At the r²SCAN+D3(BJ) level, Sc2Te2O6ClF [Pm] shows a calculated minimum direct band gap of 3.831 eV.
According to DD-r²SCANH, rhombohedral LaRa₂SbO₆ [R3̄, No. 148] (uniaxially strained by -0.75% along [112̄0]) has a calculated minimum direct band gap of 6.830 eV.